First-principles data

[r2SCAN with HSE06 band edges] monoclinic barium silver palladium fluoride BaAg2PdF6 in C2/m, Ba_Ag (remark: further charges may be stable): unpaired electrons (charge +1) = 0.00, unpaired electrons (charge 0) = 1
[r2SCAN+rVV10 with HSE06 band edges] tetragonal copper magnesium tin telluride Cu2MgSnTe4 in I-42m, v_Sn: unpaired electrons (charge +2) = 0.00, unpaired electrons (charge +1) = 1, unpaired electrons (charge 0) = 0.00, unpaired electrons (charge -2) = 2, unpaired electrons (charge -3) = 1
[r2SCAN with HSE06 band edges] high-temperature clinoenstatite (MgSiO3) in C2/c, Co_Mg, reduced coordinates (0, 0.1, 0.25), position 4e (remark: further charges may be stable): unpaired electrons (charge +2) = 1, unpaired electrons (charge 0) = 3, unpaired electrons (charge -1) = 2
[r2SCAN with HSE06 band edges] K3MnCrO8 in R3m, F on O's site, site 3a at 0 0 0.87 (remark: further charges may be stable): unpaired electrons (charge +1) = 0.00, unpaired electrons (charge 0) = 1
[r2SCAN with HSE06 band edges] cubic tin sulfide SnS2 in Fd-3m, S_i (remark: further charges may be stable): unpaired electrons (charge +4) = 0.00, unpaired electrons (charge +3) = 1, unpaired electrons (charge +2) = 0.00, unpaired electrons (charge +1) = 1, unpaired electrons (charge 0) = 0.00
[r2SCAN with HSE06 band edges] delafossite CuAlO2 in R-3m, Mn on Cu's site: unpaired electrons (charge +1) = 5, unpaired electrons (charge 0) = 4, unpaired electrons (charge -1) = 3
[r2SCAN with HSE06 band edges] orthorhombic MgGeN2 in Pna2_1, C_N, site at 0.1 0.14 0.41, multiplicity 4, Wyckoff letter a: unpaired electrons (charge +1) = 2, unpaired electrons (charge 0) = 1, unpaired electrons (charge -1) = 0.00
[r2SCAN with HSE06 band edges] gamma-BiB3O6 in P2_1/c, Si_B, reduced coordinates (0.32, 0.66, 0.79), position 4e: unpaired electrons (charge +1) = 0.00, unpaired electrons (charge 0) = 1, unpaired electrons (charge -1) = 0.00
[r2SCAN with HSE06 band edges] monoclinic lithium barium rhenium nitride LiBa2ReN4 in P2_1/m, Mn_Li (remark: further charges may be stable): unpaired electrons (charge +3) = 3, unpaired electrons (charge +2) = 4, unpaired electrons (charge +1) = 5, unpaired electrons (charge 0) = 4
[r2SCAN with HSE06 band edges] ordered chalcopyrite ZnSnP2, P_i: unpaired electrons (charge +1) = 0.00, unpaired electrons (charge 0) = 1, unpaired electrons (charge -1) = 0.00
[r2SCAN with HSE06 band edges] Cu2CdSiTe2S2 in Fmm2, N on Te's site: unpaired electrons (charge 0) = 1, unpaired electrons (charge -1) = 0.00
[r2SCAN with HSE06 band edges] tetragonal barium lanthanum palladium oxide BaLa2PdO5 in P4/mbm, Mg_La (remark: further charges may be stable): unpaired electrons (charge 0) = 1, unpaired electrons (charge -1) = 0.00
[r2SCAN with HSE06 band edges] RuAsTe in P21/c, Te vacancy (remark: further charges may be stable): unpaired electrons (charge +1) = 1, unpaired electrons (charge 0) = 0.00
[r2SCAN with HSE06 band edges] monoclinic Bi2Si2O7 in C2/m, N_O, Wyckoff 8j, x = 0.25, y = 0.15, z = 0.25 (remark: further charges may be stable): unpaired electrons (charge 0) = 1, unpaired electrons (charge -1) = 0.00
[r2SCAN with HSE06 band edges] BaMg3TiN4 in Cm, Mg on Ba's site: unpaired electrons (charge 0) = 0.00, unpaired electrons (charge -1) = 1
[r2SCAN with HSE06 band edges] GaAl3N4 in Pmn21, N vacancy, site 4b at 0.24 0.66 0.38: unpaired electrons (charge +3) = 0.00, unpaired electrons (charge +2) = 1, unpaired electrons (charge +1) = 0.00, unpaired electrons (charge 0) = 1, unpaired electrons (charge -1) = 0.00